{"formula": "orthorhombic SiCN₂", "sg": "No. 31", "xc": "DFT (r2SCAN)", "a [Å]": 2.634, "unit-cell parameter b [Å]": 4.424, "lattice parameter c [Å]": 6.131, "crystallographic density D_x [g cm⁻³]": 3.167, "mean nearest-neighbor separation [Å]": 1.537, "shortest bond length from C to its first coordination sphere [Å]": 1.459}
{"formula": "monoclinic ordered Hg₀.₂Zn₀.₈Se₀.₂Te₀.₈", "sg": "No. 8", "case": "+1.5% biaxial strain in the (001) plane", "xc": "hybrid DFT (HSE06)", "a [Å]": 22.92, "unit-cell parameter b [Å]": 4.402, "lattice parameter c [Å]": 6.027, "crystallographic density D_x [g cm⁻³]": 5.963, "mean nearest-neighbor separation [Å]": 2.620, "shortest bond length from Te to its first coordination sphere [Å]": 2.660}
{"formula": "InSb2Te", "sg": "P-1", "case": "-1% biaxial strain in the (010) plane", "xc": "DFT (PBEsol)", "a [Å]": 4.246, "unit-cell parameter b [Å]": 6.885, "lattice parameter c [Å]": 8.915, "crystallographic density D_x [g cm⁻³]": 6.971, "mean nearest-neighbor separation [Å]": 2.927, "shortest bond length from Sb to its first coordination sphere [Å]": 2.909}
{"formula": "monoclinic BaCN₂", "sg": "No. 12", "xc": "DFT (PBEsol)", "a [Å]": 7.367, "unit-cell parameter b [Å]": 4.252, "lattice parameter c [Å]": 5.647, "crystallographic density D_x [g cm⁻³]": 3.702, "mean nearest-neighbor separation [Å]": 1.624, "average distance from Ba to its 6 nearest neighbors [Å]": 2.778, "measured": "BaCN2 (orthorhombic, Pn21a or Pnma): density 3.11 g/cm³ (single crystal, X-ray density, X-ray diffraction)"}
{"formula": "monoclinic ordered Mg₀.₂₅Cd₀.₂₅Zn₀.₅S", "sg": "No. 8", "case": "+0.8% biaxial strain in the (001) plane", "xc": "DFT (r2SCAN)", "a [Å]": 13.16, "unit-cell parameter b [Å]": 3.960, "lattice parameter c [Å]": 6.815, "crystallographic density D_x [g cm⁻³]": 3.762, "mean nearest-neighbor separation [Å]": 2.379, "shortest bond length from Cd to its first coordination sphere [Å]": 2.523}
{"formula": "cubic V₆RuCo", "sg": "No. 200", "xc": "DFT (r2SCAN)", "a [Å]": 4.685, "crystallographic density D_x [g cm⁻³]": 7.519, "mean nearest-neighbor separation [Å]": 2.390}
{"formula": "monoclinic Ca₄H₆BrCl", "sg": "No. 12", "case": "+1.5% biaxial strain in the (010) plane", "xc": "DFT (r2SCAN)", "a [Å]": 15.23, "unit-cell parameter b [Å]": 3.829, "lattice parameter c [Å]": 6.808, "crystallographic density D_x [g cm⁻³]": 2.633, "mean nearest-neighbor separation [Å]": 2.410, "shortest bond length from Ca to its first coordination sphere [Å]": 2.231}
{"formula": "Al3P2As", "sg": "Imm2", "case": "at 3 GPa", "xc": "DFT (r2SCAN)", "a [Å]": 3.875, "unit-cell parameter b [Å]": 11.62, "lattice parameter c [Å]": 5.478, "crystallographic density D_x [g cm⁻³]": 2.932, "mean nearest-neighbor separation [Å]": 2.357, "shortest bond length from Al to its first coordination sphere [Å]": 2.345}
{"formula": "monoclinic Sr₅MgS₆", "sg": "No. 12", "case": "-2.4% uniaxial strain along [010]", "xc": "hybrid DFT (HSE06)", "a [Å]": 7.281, "unit-cell parameter b [Å]": 12.25, "lattice parameter c [Å]": 7.270, "crystallographic density D_x [g cm⁻³]": 3.550, "mean nearest-neighbor separation [Å]": 2.855, "shortest bond length from Mg to its first coordination sphere [Å]": 2.787}
{"formula": "monoclinic MgSbO₂F", "sg": "No. 11", "case": "-2% uniaxial strain along [001]", "xc": "r²SCAN+rVV10", "a [Å]": 4.727, "unit-cell parameter b [Å]": 3.921, "lattice parameter c [Å]": 7.045, "crystallographic density D_x [g cm⁻³]": 5.015, "mean nearest-neighbor separation [Å]": 1.957, "shortest bond length from Mg to its first coordination sphere [Å]": 1.881}
{"formula": "Ga2AlP3", "sg": "I-4m2", "case": "at 3 GPa", "xc": "DFT (r2SCAN)", "a [Å]": 3.820, "lattice parameter c [Å]": 16.18, "crystallographic density D_x [g cm⁻³]": 3.647, "mean nearest-neighbor separation [Å]": 2.337, "shortest bond length from Al to its first coordination sphere [Å]": 2.338, "first-shell Al bond distance (max.) [Å]": 2.338}
{"formula": "trigonal ordered ZnS₀.₅Se₀.₅", "sg": "No. 156", "case": "at 1 GPa", "xc": "DFT (r2SCAN)", "a [Å]": 3.883, "lattice parameter c [Å]": 6.383, "crystallographic density D_x [g cm⁻³]": 4.818, "mean nearest-neighbor separation [Å]": 2.354, "shortest bond length from S to its first coordination sphere [Å]": 2.323, "first-shell S bond distance (max.) [Å]": 2.356}